Computed values

formula; space group; system; method; remark; result
gas-phase reaction Cu(acac)2 → Cu(acac) + acac; -; acac: acetylacetonate; a collision-limit estimate on PBE0-D3(BJ) with Lindemann falloff; not checked against measurements; decadic logarithm of the maximum rate coefficient in s⁻¹ at 300 °C in 100 Pa of N2 -7.2
bare (100) face of TiN; -; "reaction [CH3S]* + Ru(tmm)(CO)3 → [CH3S]Ru(tmm)(CO)2* + CO (Ru(tmm)(CO)3 = tricarbonyl(trimethylenemethane)ruthenium) at a full inhibitor layer of methanethiol (bound by MeSH → CH3S* + ½ H2; 6.2 per nm²), less one molecule per cell,, 1.78 nm² cell"; rev-vdW-DF2//r2SCAN+rVV10; not checked against measurements; "reaction energy to the adsorbed products, relative to the separated reactants 1.53 eV; reaction energy from the separated reactants to the separated products 1.34 eV"
tetragonal P42/nmc ZrO2 with Sr substituting 6.25% of the cation sites and charge-compensating vacancies on 3.12% of the O sites; -; clamped to the polar phase's (111) plane at -2% biaxial strain, in its own lowest orientation, one quasi-random Zr30Sr2O62 cell; r2SCAN; "the same calculation in r2SCAN+rVV10 missed its lab check; the tetragonal cell is distorted, and is tetragonal only on average; linear only in small fields; functionals disagree widely"; "direction-averaged clamped-strain static permittivity 42.5; static relative permittivity perpendicular to the film plane, strain held fixed, 4-fold axis inclined about 55° to the normal 28.2; smallest principal component of the clamped static dielectric tensor 23.8; intermediate principal static κ at fixed strain 28.2; highest principal static relative permittivity at constant strain 75.4"
Si dangling bond back-bonded to three Si atoms near the Al2O3/Si(001) interface; -; 0.5 Å into the Si from interface 2, the lower (001) face of Si against Al2O3, total charge +1, reaction: Si-H + H in a bond of the channel → bare Si + H2; HSE06; "one path at one site in one model; this method missed its lab check"; "EIS − [E(DB⁰) + E(H2, gas) + E(h⁺ at Si VBM)] -0.39 eV; saddle-point energy measured from the separated neutral dangling bond, H2 in vacuum and a hole at the valence band maximum of silicon 0.45 eV; energy of the final configuration relative to an isolated uncharged dangling bond, H2 in vacuum and a hole at the valence-band maximum of silicon -0.07 eV"
wurtzite AlN; No. 186; pair made of the Al vacancy and Y at the Al position, net spin 1 μB at charge -2 and 0 μB at charge -3, in a metastable form at charge -2; DD-r2SCAN; such values missed their lab check; "PL band width W(0 K) for electron capture by the -2 state 0.52 eV; emission bandwidth at 0 K for hole capture by a center of charge -3 0.45 eV"
gaseous Zr(OMe)⁻; -; triplet, anion of: methoxozirconium; ωB97X-D3(BJ); -; internuclear separation R(Zr–O) 1.958 Å
wurtzite AlN with Zn on 12.5% of the cation sites and Ti on 12.5% of the cation sites; -; stress-free, one quasi-random Al36Zn6Ti6N48 cell, uniform polarization reversal through the layered hexagonal structure; PBEsol; not checked against measurements; "polarization switching barrier 128.7 meV per formula unit; energy difference between the reversed and initial states at fixed dopant positions -4.0 meV per formula unit; ½ΔP on switching, c-axis component 128.3 μC/cm²"
diamond-cubic Ge; -; pair made of an O interstitial defect and a substitutional B impurity, at the measured lattice, charge -1, atom: Ge with 1 O at 1.79 Å and 3 Ge at 2.43 Å, 1.8 Å from the defect; r2SCAN ΔSCF; "such values missed their lab check; one k-point can split like atoms by about 0.3 eV; it made Ge-O's shifts about four times too small"; Ge 2p core-level binding energy shift from the defect-free crystal 0.18 eV
cubic Cu; No. 225; freestanding 0.57-nm-diameter nanowire oriented along the [111] direction, 14 atoms per repeat; r2SCAN; -; "mean change in bond length after relaxation, relative to the as-cut structure -2.6 %; maximum transverse internuclear separation d_max in the wire 5.1 Å"
Ir(111) surface with a 1/4 ML (2×2) oxygen overlayer in fcc hollow sites; -; W atom (bonded to 6 F, and to O of the surface) of intact adsorbed WF6, coverage 0.98 per nm²; r2SCAN+rVV10; "partly dissociated, with a bond stretched by over 18%; a bond of the surface opens"; "shortest W–F bond 1.85 Å; maximum bond distance r_max(W–F) 2.20 Å; distance from adsorbate W to the bonded surface O atom 1.79 Å; z coordinate relative to the highest non-hydrogen atom of the slab without adsorbate 2.2 Å"
reaction Ru(C6H6)(chd)(g) + 12 HCOOH(g) → Ru(s) + 24 CO(g) + 19 H2(g); -; chd: 1,3-cyclohexadiene; optB88-vdW//rev-vdW-DF2; this method missed its lab check, putting depositions too far uphill; "reaction energy from total electronic energies 26.56 eV; Gibbs free energy change at 200 °C for gaseous reactants and products each at 1 bar 1.54 eV; Gibbs free energy change at 300 °C for gaseous reactants and products each at 1 bar -2.64 eV; Gibbs free energy change at 400 °C for gaseous reactants and products each at 1 bar -6.84 eV"
gallium zinc oxide (amorphous, 2 Ga per 1 Zn); -; "Ga atom (neighbours O at 1.89, 1.91 and 1.93 Å; nearest metal Zn at 2.81 Å; 2.07 Å from the defect) with the most spin in its sphere at an O vacancy holding one H (charge 0; as H on metal; the missing O was bonded to 2 Ga and 1 Zn; nearest metals Ga at 1.7 Å, Ga at 2.1 Å, Zn at 2.2 Å, Ga at 3.1 Å and Ga at 3.3 Å)"; HSE06 on r2SCAN geometries; "a learned potential made the glass; it may ionize in a larger cell; this form is never the stable one in HSE06"; "site-projected s spin magnetisation (PAW sphere) 0.176 electrons; p component of the local spin magnetization in the PAW sphere 0.094 electrons; d-projected spin population within the atomic PAW sphere 0.008 electrons"
Zn-Ti co-doped wurtzite GaN with 4.17% Zn and 4.17% Ti on the cation sites; -; stress-free, one quasi-random Ga44Zn2Ti2N48 cell; r2SCAN; not checked against measurements; "a-axis length 3.192 Å; lattice constant c 5.188 Å"
CH3CH(CH)NC(CH3)N adsorbed on Co(0001); -; -; rev-vdW-DF2; -; "Bader charge on the adsorbate (net) -1.34 e; ΔΦ upon adsorption (1 adsorbate per 0.85 nm²) -1.19 eV; maximum harmonic vibrational wavenumber of the adsorbate 3046 cm-1"
dangling bond on twofold Al-coordinated O with H added near the interface between amorphous Al2O3 and a MoS2 monolayer; -; 1.7 Å into the amorphous Al2O3 from interface 1; HSE06+D3(BJ); one site in one model; net spin moment of the cell at charge 0 0.00 μB
reactant adduct in the vapor-phase ligand-exchange step WCl5 + Zn(C2H5)2 → W(C2H5)Cl4 + Zn(C2H5)Cl; -; doublet; PW6B95-D3(BJ)//ωB97X-D3(BJ); "not checked against measurements; strong spin-orbit coupling is left out"; relative enthalpy ΔH at 298 K (isolated reactants taken as zero) -27.4 kJ/mol
H–P bond cleavage in adsorbed PH, leaving H* and P*, on CoSi2(111) with Si termination; -; -; rev-vdW-DF2; -; "transition-state P–H bond length for the bond being broken 1.99 Å; rigid-slab imaginary frequency at the first-order saddle point, given as a positive number 636 cm-1; net Bader charge of the adsorbate at the transition state -0.84 e; ΔZPE‡ (forward) -0.09 eV"
3C-SiC (F-43m) with Al on 6.25% of the C sites (3.0×10²¹ cm⁻³); -; periodic array of neutral dopants, at the undoped r2SCAN lattice, no spin-orbit coupling; r2SCAN; "not checked against measurements; its carriers are neither clearly free nor bound; the valence band edge is ill-defined"; "computed mean energy of the second-lowest minority-spin impurity band in the gap (above the valence band edge) 1.31 eV; computed bottom of the second-lowest minority-spin impurity band in the gap (above the valence band edge) 0.94 eV; computed top of the second-lowest minority-spin impurity band in the gap (above the valence band edge) 1.66 eV; filling of the second-lowest minority-spin impurity band in the gap 55 %; share on Al of the second-lowest minority-spin impurity band in the gap 20 %; weight of the second-lowest minority-spin in-gap impurity band on the atoms neighboring Al 30 %"
the gas-phase ligand exchange NbF5 + TiCl4 → NbClF4 + TiCl3F; -; -; PBE0-D3(BJ)//ωB97X-D3(BJ); not checked against measurements; enthalpy change of the reaction at 298 K 4.2 kJ/mol
gas-phase ion-pair formation e⁻ + TaCl5(thf) → TaCl4(thf)⁺ + Cl⁻ + e⁻; -; thf: tetrahydrofuran; B2GP-PLYP-D3(BJ)//ωB97X-D3(BJ); not checked against measurements; reaction threshold energy from thermochemistry at 0 K 6.61 eV
formation of the C2HF3⁺/F⁻ ion pair in electron collisions with free CF3CHF molecules; -; parent molecule: 1,2,2,2-tetrafluoroethyl radical; B2GP-PLYP-D3(BJ)//ωB97X-D3(BJ); not checked against measurements; reaction threshold energy from thermochemistry at 0 K 9.41 eV
monoclinic HfO2 (P21/c) alloyed with Y and Nb at 3.12% and 3.12% of the metal sites, respectively; -; stress-free, one quasi-random Hf30YNbO64 cell; r2SCAN+rVV10; not checked against measurements; computed band gap (counting any defect levels) 3.44 eV
CoCl2(10-14); -; reaction Co* + 2 Cl* + Hacac(g) → Co vacancy + CoCl(acac)(g) + HCl(g) at a top Co atom (originally bonded to 5 Cl), 1.49 nm² cell; rev-vdW-DF2//r2SCAN+rVV10; r2SCAN+rVV10 missed its lab check on which materials etch; overall energy of reaction per atom etched 1.81 eV
gaseous IrOI; -; name: iodooxoiridium; binary-encounter-Bethe (BEB) theory on Hartree-Fock orbitals with an ωB97M-V threshold; "not checked against measurements; its ionization threshold is unsure; Hartree-Fock's electronic state may differ from DFT's; a ground state's spin is unsure; spin-contaminated"; "total ionisation cross section σ_ion for 70 eV electrons 11.0 Å²; total ionisation cross section σ_ion for 100 eV electrons 10.7 Å²; total ionisation cross section σ_ion for 200 eV electrons 8.47 Å²; total ionisation cross section σ_ion for 500 eV electrons 5.01 Å²; total ionisation cross section σ_ion for 1000 eV electrons 3.05 Å²"